Relaxed structures from a DFT study of a neutral Te atom on Si's site in clean Si(001)-2×1

They can include metastable forms and reference structures, such as a clean host or a free molecule. Learned potentials proposed many of the starting structures, and made any amorphous part.

A slab (H32Si223Te), relaxed in r2SCAN+rVV10 with the first 64 atoms held:
256
Lattice="15.3748 0 0 0 15.3748 0 0 0 32.5" pbc="T T F"
H 1.133 1.922 6
H 2.711 1.922 6
H 4.977 1.922 6
H 6.554 1.922 6
H 8.82 1.922 6
H 10.398 1.922 6
H 12.664 1.922 6
H 14.242 1.922 6
H 1.133 5.766 6
H 2.711 5.766 6
H 4.977 5.766 6
H 6.554 5.766 6
H 8.82 5.766 6
H 10.398 5.766 6
H 12.664 5.766 6
H 14.242 5.766 6
H 1.133 9.609 6
H 2.711 9.609 6
H 4.977 9.609 6
H 6.554 9.609 6
H 8.82 9.609 6
H 10.398 9.609 6
H 12.664 9.609 6
H 14.242 9.609 6
H 1.133 13.453 6
H 2.711 13.453 6
H 4.977 13.453 6
H 6.554 13.453 6
H 8.82 13.453 6
H 10.398 13.453 6
H 12.664 13.453 6
H 14.242 13.453 6
Si 0 1.922 6.968
Si 3.844 1.922 6.968
Si 7.687 1.922 6.968
Si 11.531 1.922 6.968
Si 0 5.766 6.968
Si 3.844 5.766 6.968
Si 7.687 5.766 6.968
Si 11.531 5.766 6.968
Si 0 9.609 6.968
Si 3.844 9.609 6.968
Si 7.687 9.609 6.968
Si 11.531 9.609 6.968
Si 0 13.453 6.968
Si 3.844 13.453 6.968
Si 7.687 13.453 6.968
Si 11.531 13.453 6.968
Si 0 0 8.327
Si 3.844 0 8.327
Si 7.687 0 8.327
Si 11.531 0 8.327
Si 0 3.844 8.327
Si 3.844 3.844 8.327
Si 7.687 3.844 8.327
Si 11.531 3.844 8.327
Si 0 7.687 8.327
Si 3.844 7.687 8.327
Si 7.687 7.687 8.327
Si 11.531 7.687 8.327
Si 0 11.531 8.327
Si 3.844 11.531 8.327
Si 7.687 11.531 8.327
Si 11.531 11.531 8.327
Si 1.922 0 9.679
Si 5.766 0 9.688
Si 9.609 0 9.68
Si 13.453 0 9.688
Si 1.922 3.843 9.682
Si 5.766 3.843 9.689
Si 9.61 3.843 9.681
Si 13.453 3.843 9.689
Si 1.922 7.687 9.678
Si 5.766 7.687 9.687
Si 9.609 7.687 9.68
Si 13.453 7.687 9.687
Si 1.922 11.532 9.682
Si 5.766 11.532 9.689
Si 9.61 11.532 9.681
Si 13.453 11.532 9.689
Si 1.922 1.919 11.036
Si 9.609 1.921 11.036
Si 1.922 5.767 11.034
Si 5.765 5.766 11.049
Si 9.609 5.766 11.035
Si 13.453 5.766 11.049
Si 1.922 9.607 11.034
Si 5.766 9.609 11.049
Si 9.609 9.609 11.035
Si 13.453 9.609 11.049
Si 1.922 13.456 11.036
Si 9.609 13.454 11.037
Si 5.766 1.921 11.051
Si 13.453 1.921 11.051
Si 5.766 13.454 11.051
Si 13.453 13.454 11.051
Si 0.009 1.919 12.402
Si 3.835 1.919 12.402
Si 7.697 1.92 12.403
Si 11.522 1.92 12.403
Si 0.009 5.768 12.399
Si 3.835 5.768 12.399
Si 7.696 5.766 12.4
Si 11.523 5.767 12.4
Si 0.009 9.607 12.399
Si 3.835 9.607 12.399
Si 7.696 9.609 12.4
Si 11.523 9.608 12.4
Si 0.008 13.456 12.402
Si 3.835 13.456 12.402
Si 7.696 13.454 12.403
Si 11.522 13.455 12.404
Si 0.013 0 13.768
Si 3.835 0 13.768
Si 7.704 0 13.766
Si 11.52 0 13.767
Si 0.015 3.844 13.754
Si 3.826 3.845 13.754
Si 7.697 3.845 13.759
Si 11.515 3.845 13.758
Si 0.015 7.687 13.763
Si 3.834 7.688 13.762
Si 7.702 7.687 13.76
Si 11.522 7.688 13.762
Si 0.015 11.53 13.753
Si 3.826 11.53 13.753
Si 7.697 11.53 13.759
Si 11.515 11.53 13.758
Si 5.772 0 15.101
Si 13.453 0 15.105
Si 1.92 3.846 15.142
Si 5.757 3.843 15.084
Si 9.606 3.844 15.145
Si 13.455 3.843 15.081
Si 1.925 7.687 15.149
Si 5.77 7.687 15.095
Si 9.612 7.687 15.146
Si 13.455 7.687 15.098
Si 1.92 11.529 15.142
Si 5.757 11.532 15.084
Si 9.606 11.531 15.145
Si 13.455 11.531 15.081
Si 1.924 0 15.153
Si 9.613 0 15.156
Si 5.763 1.93 16.441
Si 13.455 1.935 16.441
Si 5.759 5.76 16.436
Si 13.459 5.757 16.437
Si 5.759 9.615 16.435
Si 13.46 9.618 16.436
Si 5.763 13.445 16.441
Si 13.455 13.44 16.441
Si 1.923 1.929 16.516
Si 9.608 1.929 16.522
Si 1.924 5.765 16.517
Si 9.608 5.766 16.516
Si 1.924 9.61 16.518
Si 9.608 9.609 16.516
Si 1.923 13.445 16.516
Si 9.608 13.446 16.521
Si 3.882 1.928 17.839
Si 7.645 1.938 17.839
Si 11.573 1.943 17.838
Si 15.337 1.932 17.838
Si 7.643 5.747 17.832
Si 11.574 5.744 17.832
Si 3.883 5.763 17.841
Si 15.337 5.761 17.839
Si 3.884 9.611 17.841
Si 7.643 9.628 17.832
Si 11.574 9.631 17.831
Si 15.337 9.614 17.839
Si 3.882 13.446 17.839
Si 7.645 13.438 17.839
Si 11.573 13.432 17.838
Si 15.338 13.442 17.837
Si 7.531 7.688 19.141
Si 11.652 7.688 19.134
Si 3.877 0 19.185
Si 7.595 0 19.17
Si 11.597 0 19.157
Si 15.315 0 19.177
Si 3.923 3.847 19.206
Si 15.34 3.849 19.211
Si 7.642 3.851 19.226
Si 11.602 3.853 19.236
Si 3.88 7.687 19.195
Si 15.309 7.687 19.19
Si 3.923 11.527 19.207
Si 7.642 11.524 19.226
Si 11.602 11.522 19.235
Si 15.34 11.526 19.211
Si 9.601 15.373 20.344
Si 1.901 0 20.434
Si 1.902 7.687 20.441
Si 1.95 3.844 20.45
Si 9.621 3.763 20.471
Si 1.95 11.53 20.45
Si 9.621 11.607 20.47
Si 13.448 0.001 20.635
Te 9.592 7.688 20.61
Si 5.73 0 20.653
Si 5.786 3.842 20.695
Si 13.478 3.847 20.692
Si 5.726 7.687 20.693
Si 13.45 7.688 20.68
Si 5.786 11.532 20.695
Si 13.478 11.529 20.692
Si 9.58 1.822 21.716
Si 9.579 13.547 21.715
Si 1.925 1.916 21.772
Si 1.929 5.769 21.772
Si 1.928 9.604 21.774
Si 1.925 13.458 21.772
Si 5.761 1.904 22.07
Si 13.486 1.903 22.054
Si 5.768 5.767 22.098
Si 13.482 5.774 22.092
Si 5.768 9.608 22.098
Si 13.483 9.603 22.092
Si 5.76 13.471 22.069
Si 13.484 13.473 22.054
Si 9.589 5.132 22.325
Si 9.59 10.234 22.322
Si 11.421 1.906 23.215
Si 11.419 13.467 23.214
Si 0.122 1.805 23.319
Si 7.811 1.767 23.258
Si 3.734 2.015 23.309
Si 3.73 5.665 23.317
Si 0.137 5.882 23.325
Si 0.136 9.495 23.324
Si 3.729 9.709 23.318
Si 3.734 13.358 23.311
Si 0.123 13.57 23.318
Si 7.81 13.607 23.257
Si 11.523 5.844 23.443
Si 11.524 9.533 23.445
Si 7.712 5.943 23.468
Si 7.711 9.43 23.468
Si 0.988 3.839 24.045
Si 0.988 11.536 24.044
Si 2.847 0 24.055
Si 10.45 0 24.096
Si 2.862 7.687 24.066
Si 8.408 3.838 24.176
Si 8.409 11.535 24.172
Si 10.693 3.845 24.305
Si 10.694 11.53 24.308
Si 10.584 7.687 24.452
Si 0.625 0 24.793
Si 8.225 -0.001 24.813
Si 3.206 3.838 24.75
Si 0.64 7.688 24.794
Si 3.207 11.537 24.755
Si 8.259 7.687 24.964

A slab (H32Si223Te), relaxed in r2SCAN+rVV10 with the first 64 atoms held:
256
Lattice="15.3748 0 0 0 15.3748 0 0 0 32.5" pbc="T T F"
H 1.133 1.922 6
H 2.711 1.922 6
H 4.977 1.922 6
H 6.554 1.922 6
H 8.82 1.922 6
H 10.398 1.922 6
H 12.664 1.922 6
H 14.242 1.922 6
H 1.133 5.766 6
H 2.711 5.766 6
H 4.977 5.766 6
H 6.554 5.766 6
H 8.82 5.766 6
H 10.398 5.766 6
H 12.664 5.766 6
H 14.242 5.766 6
H 1.133 9.609 6
H 2.711 9.609 6
H 4.977 9.609 6
H 6.554 9.609 6
H 8.82 9.609 6
H 10.398 9.609 6
H 12.664 9.609 6
H 14.242 9.609 6
H 1.133 13.453 6
H 2.711 13.453 6
H 4.977 13.453 6
H 6.554 13.453 6
H 8.82 13.453 6
H 10.398 13.453 6
H 12.664 13.453 6
H 14.242 13.453 6
Si 0 1.922 6.968
Si 3.844 1.922 6.968
Si 7.687 1.922 6.968
Si 11.531 1.922 6.968
Si 0 5.766 6.968
Si 3.844 5.766 6.968
Si 7.687 5.766 6.968
Si 11.531 5.766 6.968
Si 0 9.609 6.968
Si 3.844 9.609 6.968
Si 7.687 9.609 6.968
Si 11.531 9.609 6.968
Si 0 13.453 6.968
Si 3.844 13.453 6.968
Si 7.687 13.453 6.968
Si 11.531 13.453 6.968
Si 0 0 8.327
Si 3.844 0 8.327
Si 7.687 0 8.327
Si 11.531 0 8.327
Si 0 3.844 8.327
Si 3.844 3.844 8.327
Si 7.687 3.844 8.327
Si 11.531 3.844 8.327
Si 0 7.687 8.327
Si 3.844 7.687 8.327
Si 7.687 7.687 8.327
Si 11.531 7.687 8.327
Si 0 11.531 8.327
Si 3.844 11.531 8.327
Si 7.687 11.531 8.327
Si 11.531 11.531 8.327
Si 1.922 0 9.679
Si 5.766 0 9.688
Si 9.609 0 9.68
Si 13.453 0 9.688
Si 1.922 3.843 9.681
Si 5.766 3.843 9.689
Si 9.609 3.843 9.681
Si 13.453 3.843 9.689
Si 1.922 7.687 9.678
Si 5.766 7.687 9.687
Si 9.609 7.687 9.68
Si 13.453 7.687 9.687
Si 1.922 11.532 9.682
Si 5.766 11.532 9.689
Si 9.609 11.532 9.681
Si 13.453 11.532 9.689
Si 1.922 1.919 11.036
Si 9.609 1.921 11.037
Si 1.922 5.767 11.034
Si 5.765 5.766 11.049
Si 9.609 5.766 11.035
Si 13.453 5.766 11.049
Si 1.922 9.608 11.034
Si 5.765 9.609 11.049
Si 9.609 9.609 11.035
Si 13.453 9.609 11.049
Si 1.922 13.456 11.036
Si 9.609 13.454 11.036
Si 5.766 1.921 11.051
Si 13.453 1.921 11.051
Si 5.766 13.454 11.051
Si 13.453 13.454 11.051
Si 0.009 1.918 12.402
Si 3.835 1.919 12.402
Si 7.696 1.92 12.403
Si 11.522 1.921 12.403
Si 0.009 5.768 12.399
Si 3.835 5.768 12.399
Si 7.696 5.766 12.4
Si 11.523 5.766 12.4
Si 0.009 9.607 12.399
Si 3.835 9.607 12.399
Si 7.696 9.608 12.4
Si 11.523 9.609 12.4
Si 0.009 13.456 12.402
Si 3.835 13.456 12.402
Si 7.696 13.455 12.403
Si 11.522 13.454 12.403
Si 0.009 0 13.768
Si 3.831 0 13.769
Si 7.698 0 13.767
Si 11.515 0 13.766
Si 0.018 3.844 13.753
Si 3.829 3.845 13.753
Si 7.703 3.845 13.758
Si 11.522 3.845 13.759
Si 0.01 7.687 13.762
Si 3.829 7.688 13.763
Si 7.696 7.687 13.761
Si 11.516 7.688 13.76
Si 0.018 11.53 13.754
Si 3.829 11.53 13.754
Si 7.703 11.53 13.758
Si 11.521 11.53 13.759
Si 5.766 0 15.105
Si 13.447 0 15.102
Si 1.924 3.846 15.142
Si 5.764 3.844 15.08
Si 9.612 3.844 15.145
Si 13.461 3.843 15.084
Si 1.919 7.687 15.149
Si 5.763 7.688 15.098
Si 9.606 7.687 15.146
Si 13.448 7.687 15.095
Si 1.924 11.529 15.143
Si 5.764 11.531 15.081
Si 9.612 11.531 15.145
Si 13.461 11.532 15.084
Si 1.92 0 15.154
Si 9.606 0 15.156
Si 5.763 1.935 16.441
Si 13.455 1.93 16.441
Si 5.759 5.757 16.436
Si 13.459 5.76 16.435
Si 5.759 9.618 16.437
Si 13.459 9.615 16.436
Si 5.763 13.44 16.441
Si 13.455 13.444 16.441
Si 1.92 1.93 16.516
Si 9.61 1.929 16.521
Si 1.92 5.765 16.518
Si 9.61 5.766 16.516
Si 1.92 9.61 16.517
Si 9.61 9.609 16.516
Si 1.92 13.445 16.517
Si 9.61 13.446 16.522
Si 3.881 1.932 17.837
Si 7.645 1.943 17.837
Si 11.574 1.937 17.839
Si 15.336 1.929 17.839
Si 7.644 5.744 17.831
Si 11.575 5.746 17.832
Si 3.881 5.761 17.839
Si 15.335 5.763 17.841
Si 3.881 9.614 17.839
Si 7.645 9.631 17.832
Si 11.575 9.628 17.832
Si 15.335 9.612 17.841
Si 3.881 13.442 17.838
Si 7.645 13.432 17.838
Si 11.574 13.437 17.839
Si 15.336 13.446 17.839
Si 7.566 7.687 19.133
Si 11.687 7.687 19.141
Si 3.903 0 19.177
Si 7.622 0 19.156
Si 11.623 0 19.17
Si 15.342 0 19.185
Si 3.878 3.848 19.211
Si 15.295 3.847 19.207
Si 7.617 3.853 19.235
Si 11.577 3.851 19.226
Si 3.909 7.687 19.189
Si 15.338 7.687 19.196
Si 3.879 11.526 19.211
Si 7.617 11.522 19.236
Si 11.576 11.524 19.227
Si 15.295 11.527 19.207
Si 9.617 0.002 20.343
Si 1.942 0 20.434
Si 1.942 7.687 20.439
Si 1.894 11.53 20.45
Si 1.894 3.845 20.451
Si 9.598 3.768 20.47
Si 9.597 11.612 20.472
Si 5.77 -0.001 20.635
Te 9.626 7.687 20.609
Si 13.487 0 20.654
Si 5.74 3.846 20.691
Si 13.432 3.843 20.696
Si 5.768 7.686 20.679
Si 13.492 7.687 20.694
Si 5.741 11.528 20.692
Si 13.432 11.532 20.695
Si 9.639 1.827 21.714
Si 9.638 13.554 21.717
Si 1.918 1.916 21.773
Si 1.917 5.771 21.773
Si 1.915 9.604 21.772
Si 1.918 13.458 21.77
Si 5.734 1.901 22.053
Si 13.457 1.904 22.07
Si 5.735 5.772 22.091
Si 13.45 5.767 22.1
Si 5.736 9.601 22.091
Si 13.449 9.607 22.1
Si 5.732 13.472 22.054
Si 13.456 13.47 22.069
Si 9.629 5.145 22.319
Si 9.629 10.242 22.325
Si 7.8 1.907 23.212
Si 7.797 13.469 23.216
Si 3.721 1.805 23.318
Si 11.407 1.768 23.258
Si 0.109 2.018 23.312
Si 0.116 5.665 23.319
Si 3.708 5.882 23.324
Si 3.708 9.491 23.324
Si 0.114 9.707 23.317
Si 0.109 13.36 23.308
Si 3.72 13.569 23.318
Si 11.407 13.609 23.259
Si 7.694 5.844 23.443
Si 7.695 9.529 23.442
Si 11.507 5.947 23.47
Si 11.506 9.431 23.471
Si 2.855 3.84 24.044
Si 2.856 11.534 24.044
Si 0.994 0.001 24.056
Si 8.771 0 24.096
Si 0.989 7.686 24.065
Si 10.809 3.841 24.171
Si 10.809 11.537 24.176
Si 8.526 3.845 24.302
Si 8.524 11.529 24.306
Si 8.627 7.688 24.457
Si 0.638 11.536 24.746
Si 3.216 0 24.79
Si 10.997 0.002 24.817
Si 0.636 3.838 24.757
Si 3.211 7.687 24.8
Si 10.953 7.689 24.968

A slab (H32Si223Te), relaxed in r2SCAN+rVV10 with the first 64 atoms held:
256
Lattice="15.3748 0 0 0 15.3748 0 0 0 32.5" pbc="T T F"
H 1.133 1.922 6
H 2.711 1.922 6
H 4.977 1.922 6
H 6.554 1.922 6
H 8.82 1.922 6
H 10.398 1.922 6
H 12.664 1.922 6
H 14.242 1.922 6
H 1.133 5.766 6
H 2.711 5.766 6
H 4.977 5.766 6
H 6.554 5.766 6
H 8.82 5.766 6
H 10.398 5.766 6
H 12.664 5.766 6
H 14.242 5.766 6
H 1.133 9.609 6
H 2.711 9.609 6
H 4.977 9.609 6
H 6.554 9.609 6
H 8.82 9.609 6
H 10.398 9.609 6
H 12.664 9.609 6
H 14.242 9.609 6
H 1.133 13.453 6
H 2.711 13.453 6
H 4.977 13.453 6
H 6.554 13.453 6
H 8.82 13.453 6
H 10.398 13.453 6
H 12.664 13.453 6
H 14.242 13.453 6
Si 0 1.922 6.968
Si 3.844 1.922 6.968
Si 7.687 1.922 6.968
Si 11.531 1.922 6.968
Si 0 5.766 6.968
Si 3.844 5.766 6.968
Si 7.687 5.766 6.968
Si 11.531 5.766 6.968
Si 0 9.609 6.968
Si 3.844 9.609 6.968
Si 7.687 9.609 6.968
Si 11.531 9.609 6.968
Si 0 13.453 6.968
Si 3.844 13.453 6.968
Si 7.687 13.453 6.968
Si 11.531 13.453 6.968
Si 0 0 8.327
Si 3.844 0 8.327
Si 7.687 0 8.327
Si 11.531 0 8.327
Si 0 3.844 8.327
Si 3.844 3.844 8.327
Si 7.687 3.844 8.327
Si 11.531 3.844 8.327
Si 0 7.687 8.327
Si 3.844 7.687 8.327
Si 7.687 7.687 8.327
Si 11.531 7.687 8.327
Si 0 11.531 8.327
Si 3.844 11.531 8.327
Si 7.687 11.531 8.327
Si 11.531 11.531 8.327
Si 1.922 3.843 9.681
Si 5.765 3.842 9.687
Si 9.61 3.842 9.68
Si 13.453 3.843 9.688
Si 1.921 7.689 9.681
Si 5.765 7.69 9.687
Si 9.609 7.69 9.68
Si 13.453 7.689 9.688
Si 1.922 11.534 9.681
Si 5.766 11.533 9.688
Si 9.609 11.533 9.681
Si 13.454 11.534 9.688
Si 1.921 15.372 9.68
Si 5.766 15.373 9.688
Si 9.609 15.373 9.681
Si 13.453 15.372 9.687
Si 1.917 1.919 11.034
Si 5.764 1.921 11.049
Si 9.611 1.92 11.035
Si 13.458 1.919 11.047
Si 1.918 5.766 11.035
Si 5.761 5.766 11.045
Si 9.613 5.766 11.032
Si 13.457 5.766 11.049
Si 1.917 9.612 11.034
Si 5.764 9.611 11.05
Si 9.611 9.611 11.036
Si 13.458 9.612 11.048
Si 1.921 13.453 11.04
Si 9.61 13.453 11.04
Si 5.765 13.453 11.053
Si 13.454 13.453 11.053
Si 0.008 1.918 12.406
Si 3.831 1.911 12.397
Si 7.695 1.913 12.4
Si 11.527 1.91 12.396
Si 0.008 5.766 12.407
Si 3.834 5.766 12.4
Si 7.695 5.765 12.39
Si 11.525 5.766 12.399
Si 0.008 9.613 12.406
Si 3.831 9.62 12.398
Si 7.695 9.619 12.401
Si 11.527 9.621 12.397
Si 0.008 13.453 12.406
Si 3.836 13.453 12.406
Si 7.695 13.453 12.405
Si 11.524 13.453 12.405
Si 3.807 3.837 13.748
Si 7.697 3.845 13.748
Si 11.538 3.836 13.747
Si 7.703 7.685 13.747
Si 11.543 7.695 13.749
Si 0.01 3.842 13.764
Si 0.016 7.69 13.764
Si 3.813 7.695 13.75
Si 0.01 11.533 13.768
Si 3.825 11.534 13.769
Si 7.696 11.533 13.77
Si 11.52 11.534 13.768
Si 0.015 15.373 13.768
Si 3.83 15.373 13.769
Si 7.701 15.373 13.769
Si 11.526 15.373 13.768
Si 5.753 3.796 15.067
Si 9.615 3.794 15.118
Si 13.455 3.837 15.105
Si 5.762 7.735 15.069
Si 9.621 7.736 15.12
Si 13.462 7.695 15.105
Si 5.76 11.538 15.102
Si 13.452 11.535 15.104
Si 5.767 15.368 15.1
Si 13.459 15.372 15.104
Si 1.914 3.838 15.158
Si 1.92 7.695 15.158
Si 1.917 11.535 15.157
Si 9.607 11.539 15.151
Si 1.923 15.372 15.156
Si 9.613 15.366 15.15
Si 5.556 5.765 16.313
Si 9.815 5.763 16.383
Si 13.472 5.766 16.444
Si 1.916 1.917 16.529
Si 5.747 1.909 16.463
Si 9.624 1.906 16.534
Si 13.459 1.917 16.454
Si 1.901 5.766 16.519
Si 1.917 9.616 16.529
Si 5.748 9.623 16.465
Si 9.623 9.624 16.536
Si 13.46 9.615 16.454
Si 1.92 13.454 16.532
Si 5.76 13.453 16.462
Si 9.611 13.453 16.534
Si 13.455 13.454 16.458
Si 7.648 1.871 17.831
Si 7.649 9.666 17.836
Si 3.869 1.91 17.861
Si 11.58 1.909 17.855
Si 15.336 1.919 17.857
Si 3.83 5.766 17.889
Te 7.643 5.764 17.866
Si 11.621 5.766 17.889
Si 15.335 5.768 17.866
Si 3.87 9.623 17.861
Si 11.581 9.623 17.855
Si 15.337 9.614 17.858
Si 3.877 13.455 17.858
Si 7.647 13.455 17.851
Si 11.572 13.453 17.853
Si 15.337 13.454 17.855
Si 15.304 -0.001 19.219
Si 3.907 3.827 19.222
Si 11.615 3.824 19.219
Si 15.342 3.84 19.215
Si 3.87 7.706 19.222
Si 11.58 7.708 19.217
Si 15.308 7.695 19.219
Si 3.91 11.54 19.227
Si 11.604 11.538 19.222
Si 15.34 11.535 19.216
Si 7.649 11.558 19.238
Si 3.873 15.369 19.226
Si 7.611 15.355 19.237
Si 11.568 15.368 19.219
Si 7.664 3.62 19.392
Si 7.628 7.917 19.398
Si 1.897 0 20.475
Si 1.936 3.844 20.477
Si 9.68 3.834 20.524
Si 1.898 7.692 20.482
Si 9.642 7.692 20.522
Si 1.937 11.535 20.472
Si 9.633 11.537 20.473
Si 9.593 15.368 20.468
Si 13.429 0 20.687
Si 5.742 3.833 20.744
Si 13.487 3.844 20.694
Si 5.689 7.702 20.747
Si 13.437 7.692 20.695
Si 5.781 11.54 20.7
Si 13.48 11.534 20.687
Si 5.729 15.371 20.699
Si 1.918 1.921 21.802
Si 9.609 1.889 21.827
Si 1.921 5.766 21.799
Si 9.599 5.764 21.834
Si 1.919 9.619 21.804
Si 9.609 9.636 21.826
Si 1.916 13.454 21.801
Si 9.608 13.454 21.802
Si 5.75 1.897 22.128
Si 13.453 1.919 22.087
Si 5.763 5.767 22.127
Si 13.454 5.767 22.088
Si 5.75 9.636 22.126
Si 13.455 9.617 22.09
Si 5.757 13.456 22.108
Si 13.452 13.454 22.085
Si 0.105 1.822 23.327
Si 7.794 1.816 23.342
Si 3.713 2.025 23.345
Si 11.432 2.023 23.339
Si 3.716 5.664 23.338
Si 11.429 5.673 23.335
Si 0.11 5.867 23.324
Si 0.108 9.51 23.328
Si 7.794 9.512 23.34
Si 3.714 9.728 23.347
Si 11.431 9.719 23.337
Si 3.721 13.352 23.334
Si 11.423 13.357 23.321
Si 0.103 13.553 23.323
Si 7.798 13.56 23.327
Si 7.795 5.867 23.353
Si 10.552 0.002 24.054
Si 0.974 3.844 24.058
Si 8.668 3.839 24.06
Si 2.856 7.695 24.061
Si 10.551 7.696 24.05
Si 0.969 11.533 24.063
Si 8.667 11.537 24.056
Si 2.844 15.373 24.06
Si 3.192 3.848 24.789
Si 10.889 3.848 24.766
Si 0.635 7.687 24.766
Si 8.334 7.695 24.782
Si 3.187 11.545 24.792
Si 10.888 11.542 24.762
Si 0.624 15.373 24.764
Si 8.334 15.37 24.78
